* C migration along a Σ3 [1-10](112) symmetric tilt boundary of bcc-W: r²SCAN (remark: this method missed its lab check) diffusion activation energy along [1-10], including any defect formation 2.50 eV, diffusion activation energy along [11-1], including any defect formation 2.72 eV, change in diffusion activation energy from bulk to boundary (direction of lowest activation energy) 0.89 eV, lowest grain-boundary diffusion activation energy relative to bulk, including the segregation energy -0.80 eV
* Ru self-diffusion in bulk Ru: GGA-PBEsol (remark: the same calculation in r2SCAN missed its lab check) activation enthalpy of diffusion, including any defect formation enthalpy 5.57 eV
* bulk diffusion of F in fcc Al: RPBE (remark: the same calculation in r2SCAN missed its lab check) activation enthalpy of diffusion, including any defect formation enthalpy 0.71 eV
* Ir self-diffusion along the coincidence interface of Ir(111) with two sheets of graphene, 13 surface cells on 16 of graphene, rotated 13.9°, with graphene strained by -0.5% and -0.5%: rev-vdW-DF2 (remark: the same calculation in r2SCAN missed its lab check; an idealized interface) diffusion activation energy along [-101], including any defect formation 1.84 eV, diffusion activation energy along [1-21], including any defect formation 1.84 eV, change in diffusion activation energy from bulk to boundary (direction of lowest activation energy) -2.55 eV
* bulk diffusion of Ni in fcc Cu: GGA-PBEsol (remark: the same calculation in r2SCAN missed its lab check) activation enthalpy of diffusion, including any defect formation enthalpy 2.38 eV
* O diffusing through the bulk of bcc Mo: RPBE (remark: the same calculation in r2SCAN missed its lab check; the saddle lies below the minimum in this method, so it's no true barrier) activation enthalpy of diffusion, including any defect formation enthalpy -0.10 eV
* H diffusion along the Σ3(111)[1-10] symmetric tilt GB in fcc Rh: r²SCAN (remark: this method missed its lab check) diffusion activation energy along [1-10], including any defect formation 0.36 eV, diffusion activation energy along [11-2], including any defect formation 0.36 eV, change in diffusion activation energy from bulk to boundary (direction of lowest activation energy) -0.01 eV, lowest grain-boundary diffusion activation energy relative to bulk, including the segregation energy -0.01 eV
* Pd diffusion in the Σ9 symmetric tilt grain boundary of fcc Au with (221) boundary plane and [1-10] tilt axis: r²SCAN (remark: this method missed its lab check) diffusion activation energy along [1-10], including any defect formation 1.10 eV, diffusion activation energy along [11-4], including any defect formation 1.10 eV
* Se diffusion in the Σ9 symmetric tilt grain boundary of fcc Ag with (221) boundary plane and [1-10] tilt axis: RPBE (remark: the same calculation in r2SCAN missed its lab check) diffusion activation energy along [1-10], including any defect formation 0.45 eV, diffusion activation energy along [11-4], including any defect formation 0.73 eV, change in diffusion activation energy from bulk to boundary (direction of lowest activation energy) -0.52 eV, lowest grain-boundary diffusion activation energy relative to bulk, including the segregation energy -0.80 eV
* Rh self-diffusion along the coincidence interface of Rh(111) with Ta-terminated WC-type TaN(0001), lattices matched 16:13 by surface cells, in-plane rotation 13.9°, TaN lattice strained to fit by 1.5% and 1.5%: r²SCAN (remark: this method missed its lab check; an idealized interface) diffusion activation energy along [-101], including any defect formation 2.70 eV, diffusion activation energy along [1-21], including any defect formation 2.70 eV, change in diffusion activation energy from bulk to boundary (direction of lowest activation energy) -1.01 eV
* Cu self-diffusion along the coincidence interface of Cu(111) with N-terminated wurtzite AlN(000-1), lattices matched 13:9 by surface cells, in-plane rotation 13.9°, AlN lattice strained to fit by -2.2% and -2.2%: RPBE (remark: the same calculation in r2SCAN missed its lab check; an idealized interface) diffusion activation energy along [-101], including any defect formation 0.55 eV, diffusion activation energy along [1-21], including any defect formation 0.55 eV, change in diffusion activation energy from bulk to boundary (direction of lowest activation energy) -1.14 eV
* O diffusion along the coherent interface of Rh(111) with Ru(0001), domain matching at 1:1 surface unit cells, 0° twist, Ru carrying strains of -0.6% and -0.6%: GGA-PBEsol (remark: the same calculation in r2SCAN missed its lab check; an idealized interface) diffusion activation energy along [-101], including any defect formation 1.55 eV, diffusion activation energy along [1-21], including any defect formation 1.55 eV, change in diffusion activation energy from bulk to boundary (direction of lowest activation energy) 0.07 eV, lowest grain-boundary diffusion activation energy relative to bulk, including the segregation energy -0.18 eV
* O diffusion along the coincidence interface of Rh(111) with O-terminated α-quartz SiO2(0001), matched at 13:4 surface cells, rotated by 13.9°, SiO2 strained by -1.5% and -1.5%: r²SCAN (remark: this method missed its lab check; an idealized interface) diffusion activation energy along [-101], including any defect formation 1.67 eV, diffusion activation energy along [1-21], including any defect formation 1.67 eV, change in diffusion activation energy from bulk to boundary (direction of lowest activation energy) 0.15 eV, lowest grain-boundary diffusion activation energy relative to bulk, including the segregation energy -1.90 eV
* Ru self-diffusion along the coincidence interface of Ru(0001) with N-terminated WC-type TaN(0001), lattices matched 16:13 by surface cells, in-plane rotation 13.9°, TaN lattice strained to fit by 2.2% and 2.2%: GGA-PBEsol (remark: the same calculation in r2SCAN missed its lab check; an idealized interface) diffusion activation energy along [2-1-10], including any defect formation 2.78 eV, diffusion activation energy along [01-10], including any defect formation 2.78 eV, change in diffusion activation energy from bulk to boundary (direction of lowest activation energy) -2.78 eV